1. ordered Hg0.5Zn0.5S [Pna21], (010) surface, 15.9 Å film: LDA valence band maximum below the vacuum level 6.01 eV
2. CdSiP2 [I-42d], Na substituting for Cd, 1 in 8: WC net spin magnetic moment per cell 0.938 Bohr magnetons, largest single-site spin moment (m_max) 0.160 Bohr magnetons
3. TaPd intermetallic [P4/mmm], (110) surface, 3.9 Å film: HISS calculated VBM–CBM gap 0.00 eV
4. Ta2Mo3 intermetallic [P4/mmm], (001) surface, 8.0 Å film: r2SCAN work function 3.79 eV
5. palladium tin sulfide (PdSnS4) [P2/m]: r²SCAN+D3(BJ) mean atomic volume 20.5 Å3/atom
6. Sr8S2Te5Se [Immm]: HSE06 energy relative to the composition-weighted average of Sr4SSe3 and Sr4STe3 in their Cmmm forms 21.98 meV/atom
7. calcium silver nitride (Ca6Ag16N) [Im-3m]: MS0 density of electronic states g(E) within roughly 0.4 eV on either side of the Fermi level 0.346 states/eV per atom
8. CaAg6In6 intermetallic [C2/m]: optB88-vdW density of electronic states g(E) within roughly 0.4 eV on either side of the Fermi level 0.344 states/eV per atom